Ti6CN in No. 163; r2SCAN; mean Bader basin volume (Ti): 14.3 Å³; mean Bader basin volume (C): 14.8 Å³; mean Bader basin volume (N): 12.1 Å³
PtCu3 in I4/mmm; r2SCAN; mean Bader basin volume (Pt): 17.8 Å³; mean Bader basin volume (Cu): 10.8 Å³
Ni2CuZn8 intermetallic in No. 12; r2SCAN; mean Bader basin volume (Ni): 12.7 Å³; mean Bader basin volume (Cu): 13.4 Å³; mean Bader basin volume (Zn): 12.7 Å³
UPt3 in P63/mmc; r2SCAN; mean Bader basin volume (U): 16.7 Å³; mean Bader basin volume (Pt): 18.2 Å³